Within PET-MAD-S 1.6 (machine-learned potential), cubic BAs (Fm-3m) is found to have an energy relative to the zinc blende structure of 1025 meV/atom.